First-principles data

| Crystal | System | Theory | Remark | Energy relative to AbA BaB stacking [meV per unit cell] | Interlayer spacing between the facing atomic planes [Å] | Electrostatic potential step (vacuum above minus below) [mV] |
|---|---|---|---|---|---|---|
| bilayer of H-WSTe (S-W-Te from the bottom) midway between AbA BaB and AbA CbC stacking | stacking written from the bottom layer up, anion sites capitalized | DFT (LDA) | not checked against measurements; rough, as the gap is nearly or fully closed | 36.83 | 3.305 | 2493.3 |